Calculated properties

* amorphous MoO3 with 4.1 OH per nm² (a model of molybdenum's native oxide), carrying the product of Mo(cht)(CO)3 → Mo(cht)(CO)2* + CO, reaction Mo(cht)(CO)2* + H2 → MoH(cht)(CO)2* + H* (with that H on an atom that held the fragment), 1.46 nm² cell: r²SCAN+rVV10 (remark: one patch of a glass that a learned potential made; the precursor's own reaction is doubtful; the reference surface relaxed to a lower form; the surface rearranged as it relaxed) H–O separation at the saddle point for the bond that forms 1.37 angstrom, Mo–H separation at the saddle point for the bond that forms 1.83 angstrom, interatomic H–H distance at the TS for a bond that breaks 0.94 angstrom, lower bound on ν_imag of the transition state 977 1/cm
* a-Si3N4 with 4.3 NH2/nm² and 4.3 NH/nm², reaction [C8H17O3P]H* + Ru(EtCp)2 → [C8H17O3P]Ru(EtCp)* + EtCpH (Ru(EtCp)2 = bis(ethylcyclopentadienyl)ruthenium) at a full inhibitor layer of octylphosphonic acid (bound by OctPO3H2 + NH2* → PC8H18O3* + NH3; 4.3 per nm²), less one molecule per cell,, supercell area of 1.16 nm²: ωB97M-V//r²SCAN+rVV10 (remark: not checked against measurements; from a constrained structure, not a true saddle; its edge-sharing tetrahedra may be unusually reactive; one patch of a glass that a learned potential made; the reference layer relaxed to a lower form; the slab has a lower form) apparent barrier (transition state vs. separated reactants) 1.19 eV, activation barrier from the adsorbed state 1.92 eV
* clean cobalt (0001) surface, bis(ethylcyclopentadienyl)ruthenium adsorbed on a full inhibitor layer of trimethoxy(propyl)silane (bound by Si(nPr)(OMe)3 → SiC6H15O3* + ½ H2; 1.4 per nm²), less one molecule per cell,, 1.47 nm² surface unit cell, gas-phase pressure of 10 Pa: transition-state theory on rev-vdW-DF2//r²SCAN+rVV10 (remark: not checked against measurements; with estimated vibrations) log10(equilibrium coverage) of the molecularly adsorbed species at 250 °C, as a fraction of sites and with reactions neglected -3.3
* rutile SnO2(110) terminated by 4.7 terminal and 4.7 bridging OH groups per nm², reaction O-H* + RuCp2 → O-Ru(C5H5)* + CpH (RuCp2 = bis(cyclopentadienyl)ruthenium), supercell area of 1.29 nm²: optB88-vdW//r²SCAN+rVV10 (remark: not checked against measurements; other bonds change too; sensitive to the slab's thickness) ΔE_r for forming the adsorbed products from the non-interacting reactants 0.30 eV, ΔE_rxn (separated reactants → separated products) 1.60 eV, energy of desorption of the volatile product 1.30 eV
* amorphous SiO2 with 4.1 OH per nm², tricarbonyl(trimethylenemethane)ruthenium adsorbed on a full inhibitor layer of phenol (bound by phenol + OH* → C6H5O* + H2O; 4.1 per nm²), less one molecule per cell,, 1.45 nm² cell: HSE06-D3(BJ)//r²SCAN+rVV10 (remark: not checked against measurements; one patch of a glass that a learned potential made; the slab has a lower form) molecular adsorption energy, E(surface + molecule) − E(surface) − E(molecule) -0.67 eV
* clean platinum (111) surface, reaction Ru(EtCp)(dmpd) → Ru(EtCp)* + dmpd* (Ru(EtCp)(dmpd) = (2,4-dimethylpentadienyl)(ethylcyclopentadienyl)ruthenium), supercell area of 1.07 nm²: RPBE//r²SCAN+rVV10 (remark: not checked against measurements; its electronic state is in doubt) ΔE_r for forming the adsorbed products from the non-interacting reactants 0.34 eV
* Si(100)-(2×1), with one NH2 and one H on each dimer, and every NH2 on the same side of the row, reaction Si-H* + Ru(EtCp)2 → Si-Ru(EtCp)* + EtCpH (Ru(EtCp)2 = bis(ethylcyclopentadienyl)ruthenium) at a full inhibitor layer of butanethiol (bound by BuSH + NH2* → C4H9S* + NH3; 3.4 per nm²), less one molecule per cell,, 1.18 nm² cell: rev-vdW-DF2//r²SCAN+rVV10 (remark: not checked against measurements; a spectator ligand has slipped on or left its metal; an unconfirmed saddle; crowded by its periodic images) activation barrier from the adsorbed state 2.32 eV
* hydroxylated wurtzite ZnO(0001), with 5.6 bridging OH per nm², reaction [C6H5N]H* + MoCl5 → [C6H5N]MoCl4* + HCl at a full inhibitor layer of aniline (bound by aniline + OH* → C6H6N* + H2O; 4.9 per nm²), 1.44 nm² cell, gas at 10 Pa: transition-state theory on HSE06-D3(BJ)//r²SCAN+rVV10 (remark: not checked against measurements; from a constrained structure, not a true saddle; the adsorbed precursor is ionized, so this holds only at about one per cell; the polar slab has an unscreened field; with estimated vibrations) Arrhenius activation energy of the reaction from the adsorbed state at 400 °C 4.12 eV, log10 of the forward rate constant from the adsorbed state (s⁻¹) at 400 °C -18.8